monoclinic hafnium oxide, hafnium-site palladium, net spin 1 μB at charge +1 and 0 μB at charge 0
functional: DD-r2SCAN
remark: the host also self-traps holes; such barriers missed their lab check, and real ones can be far lower
hole capture barrier Eb (classical, CCD, initial charge state q = 0): 0.00 eV
activation barrier for capture of a hole at charge 0, Marcus model: 0.00 eV

hydrogen abstraction from HCOOH* by acac*, yielding HCOO* and Hacac*, on Ir(111), Hacac: acetylacetone (enol), acac: acetylacetonate
functional: optB88-vdW//rev-vdW-DF2
remark: the same calculation in rev-vdW-DF2 missed its lab check
activation energy relative to the separately adsorbed reactants: 0.04 eV

clean Si(001)-2×1, reaction AsH3(g) → AsH2* + H* (dissociative adsorption) at neighbouring atoms of two dimers in one row (bare Si and bare Si), 2.36 nm² cell
functional: rev-vdW-DF2//r2SCAN+rVV10
remark: not checked against measurements; a state with two lone dangling bonds may have a lower, spin-polarized form
ΔE_rxn from the separated reactants to the product: -1.97 eV

amorphous In-Ga-Zn-O (In:Ga:Zn = 2:1:2), O atom (neighbours Ga at 1.79 Å (which has 4 O), Ga at 1.88 Å (3 O), Zn at 2.03 Å (6 O); 2.68 Å from the defect) at an O vacancy (charge 0; the missing O was bonded to 1 In and 2 Ga; nearest metals Ga at 1.2 Å, In at 1.9 Å, Ga at 2.1 Å, Ga at 3.3 Å and Zn at 3.4 Å)
functional: HSE06 ΔSCF on r2SCAN geometries
remark: not checked against measurements; a learned potential made the glass; it may ionize in a larger cell
XPS chemical shift ΔEb of the O 1s level relative to its mean in the defect-free film: 0.02 eV

gas-phase reaction Bi(OtBu)3 + HF → BiF(OtBu)2 + tBuOH
functional: transition-state theory on ωB97M(2)//PBE0-D3(BJ)
remark: not checked against measurements; the reactants first form a complex; the barrier from the reactants' complex may be much higher
log10(k′/s⁻¹), with k′ the pseudo-first-order rate constant at 100 Pa co-reactant and 200 °C: 5.8
log10(k′/s⁻¹), with k′ the pseudo-first-order rate constant at 100 Pa co-reactant and 300 °C: 5.2
log10(k′/s⁻¹), with k′ the pseudo-first-order rate constant at 100 Pa co-reactant and 400 °C: 4.7

NbCl5 on Si-terminated NbSi2(10-12)
functional: detailed balance with unit sticking on RPBE//rev-vdW-DF2
remark: the same calculation in rev-vdW-DF2 missed its lab check on binding energies
log10 of the thermal desorption rate constant k_des in s⁻¹ at 200 °C: 10.1
log10 of the thermal desorption rate constant k_des in s⁻¹ at 300 °C: 11.5
log10 of the thermal desorption rate constant k_des in s⁻¹ at 400 °C: 12.5

[CrO2F3(OH)]²⁻ dissolved in water, octahedral, singlet
functional: ωB97M-V/SMD//B3LYP-D4 with 12 explicit outer waters
net IAO charge on the outer-sphere waters: -0.32 e

reaction CH3C(CH2)C(CH3)CH3* → dmbd* + H* on Ru(10-15), dmbd: 2,3-dimethylbutadiene
functional: rev-vdW-DF2
length of the breaking C-H bond in the transition state: 1.38 Å
magnitude of the TS imaginary frequency with the slab atoms held fixed: 620 cm^-1
net Bader charge of the adsorbate at the transition state: -0.33 e
zero-point vibrational energy correction to the forward reaction barrier: -0.09 eV

Cu2O(100) with a bridging OH density of 5.6 nm⁻², as a model of the native oxide on Cu, bis(acetylacetonato)dicarbonylruthenium adsorbed, 1.43 nm² cell
functional: r2SCAN+rVV10
remark: not checked against measurements
ΔE_ads for the molecularly adsorbed state (negative = stable): -1.13 eV

α-cristobalite SiO2(101) with 4.9 single silanols per nm², Mo atom (in Cl3H2MoN; bonded to N and 3 Cl, and to O of the surface) of the adsorbed product of the step O-MoCl4* + NH3 → O-MoCl3(NH2)* + HCl (earlier: MoCl5 binds at O-H and loses Cl as HCl), coverage 0.61 per nm²
functional: HSE06 ΔSCF on r2SCAN+rVV10 geometries
remark: not checked against measurements; the product may have lower forms; about the mean of a spin-split line; functionals disagree widely; less sure for a transition metal in a compound
core-level Mo 3d5/2 binding-energy shift (relative to Mo bonded to 6 C in gaseous hexacarbonylmolybdenum): 3.96 eV

clean (0001) face of Al2O3 in the alpha phase, Al atom (in CH3Al; bonded to C, and to 3 O of the surface) of reacted AlHMe2 (split into CH3Al (on O), H (on Al) and CH3 (on Al)), coverage 0.73 per nm²
functional: r2SCAN ΔSCF on r2SCAN+rVV10 geometries
remark: not checked against measurements; other products may be lower
core-level Al 2p3/2 binding-energy shift (relative to Al bonded to H and 2 C in gaseous AlHMe2): -0.93 eV
initial-state part of the Al 2p3/2 shift (relative to Al bonded to H and 2 C in gaseous AlHMe2): 0.21 eV
final-state (screening) part of the Al 2p3/2 shift (relative to Al bonded to H and 2 C in gaseous AlHMe2): -1.14 eV

gas-phase electron-impact dissociative ionization InH2I + e⁻ → H⁺ + InHI + 2e⁻
functional: r2SCAN-D4//ωB97X-D3(BJ)
remark: not checked against measurements
0 K thermochemical threshold energy: 16.35 eV

PtBi2 (space group Pbca), r2SCAN structure, axes a < b < c
functional: HSE06 hybrid DFT
remark: without dispersion, so weakly bound layers or chains may lie too far apart
vF (Fermi-surface average): 6.08 ×10⁵ m/s

decomposition of surface-bound MoCl5 to surface-bound MoCl4 and Cl on Mo(110) with 10.7 coadsorbed NH per nm², 1.12 nm² cell
functional: r2SCAN+rVV10//rev-vdW-DF2
remark: the same calculation in rev-vdW-DF2 missed its lab check on clean surfaces' barriers; the barrier may be too high, as the path starts above the reactants' lowest state; the layer rearranges into a higher form than its reference, and a lower one may exist; the clean surface's value is doubtful
transition-state destabilisation relative to the clean surface, both energies referenced to the gas (positive = less stable): 4.72 eV

single Ta atom on freestanding pristine monolayer 1H-TaS2, at the transition state for passing through
functional: rev-vdW-DF2
vertical distance from the sheet midplane: 0.51 Å
Bader charge on the Ta atom: 1.48 e
Hirshfeld spin moment of Ta: 0.00 μB
total spin moment M_tot: 0 μB
shortest tantalum–sulfur distance: 2.32 Å
nearest-neighbor Ta-Ta distance: 2.67 Å

isolated neutral He–Mo diatomic system, lowest electronic state found, head-on collision, by centre-of-mass energy
functional: scalar-relativistic CCSD(T)
remark: not checked against measurements
r_min at 1000 eV: 0.2626 Å
r_min at 3000 eV: 0.1476 Å